Calculated properties

Crystal, Theory, Remark, Migration barrier of the pair of substitutional Pt and a vacancy on Ru sites [eV]
diffusive transport of platinum in the bulk of ruthenium, RPBE, the same calculation in r2SCAN missed its lab check, 2.24